Formula & Theory & Remark & Reaction energy with each species adsorbed separately [eV] \\
\hline
BN* dissociation to B* and N* on the Ru(0001) surface & r2SCAN+rVV10//rev-vdW-DF2 & not checked against measurements & -0.49 \\
CH2C(CH)CH2* → CH2C(C)CH2* + H* on Mo(111) & RPBE//rev-vdW-DF2 & not checked against measurements & -0.40 \\